Computed values

formula  space group  system  theory  remark  result
gas-phase reaction ZrCpCl3 → ZrCl3 + Cp  -  -  a collision-limit estimate on ωB97M(2)//PBE0-D3(BJ)  not checked against measurements  log10 of an upper bound on the high-pressure rate constant in s⁻¹ (200 °C) -26.1; log10 of an upper bound on the high-pressure rate constant in s⁻¹ (300 °C) -18.0; log10 of an upper bound on the high-pressure rate constant in s⁻¹ (400 °C) -12.3
decomposition of surface-bound SiF3CH3 to surface-bound CH3 and SiF3 on silicon-terminated C54-TiSi2(111)  -  -  harmonic transition-state theory on optB88-vdW//rev-vdW-DF2  the same calculation in rev-vdW-DF2 missed its lab check on barriers  log10 of the forward rate constant in s⁻¹ (200 °C) -5.6; log10 of the forward rate constant in s⁻¹ (300 °C) -2.6; log10 of the forward rate constant in s⁻¹ (400 °C) -0.5; log10 of the backward rate constant in s⁻¹ (300 °C, per site at unit coverages) -0.8; log10 of the reaction probability per collision from the gas (300 °C) -15.3
(2×2)-O/Ru(0001) (0.25 ML, hcp hollow)  -  B atom (in BCl2; bonded to 2 Cl, and to O of the surface) of reacted BCl3 (split into BCl2 (on O and Ru) and Cl (on Ru)), at a coverage of 0.99/nm²  r2SCAN+rVV10  other products may be lower  shortest bond length B-Cl 1.75 Å; longest bond length B-Cl 1.87 Å; bond length B-O (to the surface) 1.29 Å; height above the adsorbate-free surface's top heavy atom 1.8 Å
substitutional niobium at the Zr site in the 180° polarization domain wall lying on (010) in Pca2_1 ZrO2  -  tetragonal mode in antiphase across the wall, in-register polar layers (Pbca-like), +1 charge state, defect position (0, 0, 0) in nonpolar parent cell units, one defect every 54 Å² of wall, wall motion via oxygen crossing the cation layer  HSE06 on r2SCAN+rVV10 geometries  not checked against measurements; uncorrected for its images' field, which can attract the wall  barrier for the wall to step through the defect (easier direction) 0.790 eV; barrier for the wall to step through the defect (harder direction) 0.806 eV; highest overall climb for the wall to pass the defect (easier direction) 0.894 eV; highest overall climb for the wall to pass the defect (harder direction) 0.895 eV
Al at the coincidence interface of Cu(111) with Ta-terminated trigonal Ta2N(0001)  -  substituting for Cu 1.0 Å from the interface plane, one solute atom per 0.72 nm², matched at 13:9 surface cells, rotated by 13.9°, Ta2N strained by -1.2% and -1.2%  r²SCAN  not checked against measurements; an idealized interface, with no sites tried inside the Ta2N  segregation energy from a substitutional site in bulk Cu (negative if bound) -0.08 eV
orthorhombic TiSi  Pnma, no. 62  F(i) diffusion, slowest axis ∥ [001]  r2SCAN + harmonic transition-state theory  not checked against measurements; most of the impurity would be trapped at vacancies, so a measured diffusivity would be lower  log10 of the diffusivity in m²/s (100 °C) -27.0; log10 of the diffusivity in m²/s (400 °C) -17.6; log10 of the diffusivity in m²/s (800 °C) -13.3; activation energy of diffusion (Arrhenius slope at 400 °C) 1.55 eV; log10 of the diffusion prefactor D0 in m²/s (400 °C) -6.1
amorphous HfO2 surface bearing 6.7 OH groups per nm²  -  reaction [I]* + Hf(NMe2)4 → NMe2* + [I]Hf(NMe2)3 (Hf(NMe2)4 = tetrakis(dimethylamido)hafnium) at a full inhibitor layer of iodoethane (bound by EtI → C2H5* + I*; 1.7 per nm²), supercell area of 1.19 nm²  optB88-vdW//r2SCAN+rVV10  not checked against measurements; crowded by its periodic images; from a constrained structure, not a true saddle; one patch of a glass that a learned potential made; the constraint may raise the top  activation barrier (from the adsorbed state) 0.38 eV
cubic Mo  Im-3m, no. 229  isolated [111] nanowire with a diameter of 0.86 nm, made, 10 atoms/cell, 300 K, I ∥ wire axis  r²SCAN  not checked against measurements; magnetic here, unlike the bulk, perhaps spuriously; functionals differ widely on its moments; another spin state competes; the k-mesh may miscount a channel  ballistic conductance (Fermi level shifted by -0.2 eV) 9.01 G₀; ballistic conductance (Fermi level shifted by -0.1 eV) 9.33 G₀; ballistic conductance (Fermi level shifted by +0.1 eV) 11.5 G₀; ballistic conductance (Fermi level shifted by +0.2 eV) 13.0 G₀
Cu(111) (clean surface)  -  reaction Hf(NMe2)4 → C8H23HfN4* + H* (by C-H scission; Hf(NMe2)4 = tetrakis(dimethylamido)hafnium) at a full inhibitor layer of butylphosphonic acid (bound by BuPO3H2 → PC4H10O3* + ½ H2; 5.4 per nm²), 1.48 nm² slab cell, gas phase at 10 Pa  transition-state theory on rev-vdW-DF2//r2SCAN+rVV10  not checked against measurements; a surface atom is drawn up, over an unknown barrier; from a constrained structure, not a true saddle; the final products' energy is unknown; with estimated vibrations  log10 of the net rate per site in s⁻¹, ignoring competing reactions (150 °C) -43.2; log10 of the net rate per site in s⁻¹, ignoring competing reactions (250 °C) -36.0; log10 of the net rate per site in s⁻¹, ignoring competing reactions (350 °C) -31.1
cubic Al2Lu  Fd-3m, no. 227  interstitial Lu  PBEsol  the same calculation in r2SCAN missed its lab check on diffusion in compounds; its lowest form is Lu on Al's site plus Al interstitial; a lower path may exist  migration barrier 1.25 eV; activation energy of diffusion, formation plus migration (stoichiometric crystal at 300 °C) 5.84 eV; migration barrier counted from the lowest metastable state on its path 0.04 eV
substitutional Mo on the Ta site in amorphous Ir45Ta55  -  averaged over sites  RPBE on r2SCAN geometries  not checked against measurements; a learned potential made the glass; only 2 sites gave a value; sites were chosen for an easy hop of the host's atom  binding energy to a neighbouring Ta vacancy (positive if they attract) -0.47 eV; barrier to hop into a neighbouring Ta vacancy 0.86 eV
vitreous GeS2  -  one H2 molecule, in the ring of 9 Ge and 8 S forming one cell's limiting constriction, whose centre lies 2.37 Å from the nearest atom of the undistorted network, shortest contact 2.49 Å for H···S  transition-state theory on r2SCAN+rVV10  not checked against measurements; a learned potential made the glass; the top is approximate, as no saddle converged; uncertain by an order of magnitude or more; a real film may be far more permeable  log10 of the permeability in mol/(m s Pa) (that cell's, dilute gas, 25 °C) -18.6; log10 of the permeability in mol/(m s Pa) (that cell's, dilute gas, 200 °C) -16.4; log10 of the permeability in mol/(m s Pa) (that cell's, dilute gas, 400 °C) -15.2
(01-12)-oriented InF3 surface  -  reaction InI3* → In vacancy + InI3(g) at a top In atom (originally bonded to 6 F), cell area 1.17 nm²  HSE06-D3(BJ)//r2SCAN+rVV10  not checked against measurements; a state may be metastable  desorption energy of the etch product 2.63 eV
amorphous indium gallium zinc oxide with an atomic ratio of In:Ga:Zn = 1:2:1  -  Zn atom (bonded to 5 O at 1.99 to 2.23 Å), non-defective cell, melt-quench realization 3  HSE06 on r2SCAN geometries  such values missed their lab check; a learned potential made the glass  quadrupole coupling C_Q of ⁶⁷Zn 19.9 MHz
a-SiO2 (4.1 F/nm²)  -  etch step (*O)SiF3 + HF(g) → *OH + SiF4(g) (HF breaking the last Si-O back bond; once the site has reacted with 1 HF), initial d(Si-F) = 1.56, 1.57, 1.57 Å and d(Si-O) = 1.61 Å at the reacting Si, 1.61 Å bond broken, cell area 1.45 nm²  HSE06-D3(BJ)//r2SCAN+rVV10  not checked against measurements; one patch of a glass that a learned potential made; one site of one small amorphous model; the surface is metastable, as it has a lower form  adsorption energy before reaction (negative if bound) -0.20 eV; reaction energy (from the separated reactants to the separated products) -0.23 eV; reaction energy (from the separated reactants to the adsorbed products, before desorption) -0.42 eV; desorption energy of the gaseous product 0.18 eV
gaseous SiPhCl2⁺  -  cation of: dichloro(phenyl)silicon  ωB97M-V//ωB97X-D3(BJ)  -  ground-state spin multiplicity 1